[PBE0-D3(BJ)//ωB97X-D3(BJ)] process e⁻ + BF₂(OH₂) → BF(OH₂)⁻ + F (DEA, gas phase, product anion as loosely associated fragments) (remark: not checked against measurements): thermochemical threshold energy at 0 K = 2.72 eV
[B3LYP-D4/C-PCM] first transition state for Ga-O bond cleavage by F⁻ in the Ga₂O₃ cluster model Ga(OH)F(H₂O)-OGa(OH)₂(H₂O) in water, 3 further explicit waters, etchant at 1 mol/L, a path on which the metal first binds the new group; at this point: Ga-F forms and H transfer: Ga-O distance (bond to the leaving group) = 1.919 Å, magnitude of the imaginary frequency = 58 cm-1, Ga-F distance (forming bond) = 2.782 Å, angle between the forming bond and the bond to the leaving group = 78 degrees
[DFT-PBEsol] SrTiO₃ [Pm3̄m, #221], cubic perovskite lattice, sheared along [001] on the (110) plane, other strains unconstrained (remark: in r2SCAN the structure is unstable, or nearly so, even before it's strained): true shear stress (at 42% shear strain) = 38.3 GPa, true shear stress (at 45.5% shear strain) = 38.5 GPa, true shear stress (at 49% shear strain) = 37.8 GPa, true shear stress (at 52.5% shear strain) = 36.6 GPa
[DFT (r2SCAN)] amorphous indium gallium zinc oxide with an atomic ratio of In:Ga:Zn = 3:1:2, In atom (with a share of the trapped electrons; neighbours O at 2.15, 2.22 and 2.49 Å; nearest metal Zn at 2.96 Å; 3.93 Å from the defect) at interstitial H (charge -1; as a hydroxyl; nearest metals Zn at 2.4 Å, Zn at 2.4 Å, Zn at 2.6 Å, In at 2.6 Å and In at 2.7 Å) (remark: a learned potential made the glass; it may ionize in a larger cell; metals trap two of the electrons, and in HSE06 such forms are almost never as stable as charge +1): gain of s electrons in the atom's sphere (relative to the same atom without the defect) = 0.31
[harmonic free energies on rev-vdW-DF2] layer of NO adsorbed on the molybdenum/silicon-terminated (110) face of tetragonal-phase MoSi₂, surface cell area 1.25 nm² (remark: not checked against measurements; rough, and ignores reactions): equilibrium coverage (200 °C, under 10 Pa of NO) = 8.0 per nm², equilibrium coverage (300 °C, under 10 Pa of NO) = 8.0 per nm², equilibrium coverage (400 °C, under 10 Pa of NO) = 8.0 per nm²
[r2SCAN-D4//ωB97X-D3(BJ)] gas-phase ion-pair formation e⁻ + CuCp(CO) → CuCp⁻ + CO⁺ + e⁻ (remark: not checked against measurements; a structure keeps a stray imaginary mode): thermochemical threshold energy at 0 K = 15.39 eV
[r2SCAN+rVV10//rev-vdW-DF2] the reaction Ta(CH3)Cl* → Ta(CH3)* + Cl* on Al-terminated Al3Ta(110) (remark: this method puts whole depositions too far uphill): reaction energy (each species adsorbed separately) = 0.76 eV
[DFT (r2SCAN)] amorphous Ga₂O₃, Ga atom (bonded to 4 O; 3.20 Å from the defect) at interstitial H (charge -1; as a hydroxyl; nearest metals Ga at 2.4 Å, Ga at 2.4 Å, Ga at 2.5 Å, Ga at 2.8 Å and Ga at 3.2 Å) (remark: not checked against measurements; a learned potential made the glass; metals trap two of the electrons, and in HSE06 such forms are almost never as stable as charge +1; includes a lasting rearrangement of the glass; without the cell's charged background, about 0.2 eV higher per unit of positive charge; with the core hole its sign may differ): initial-state Ga 1s binding-energy shift (relative to its element's mean in the defect-free film) = 0.28 eV, initial-state Ga 1s binding-energy shift (relative to the same atom without the defect) = 0.04 eV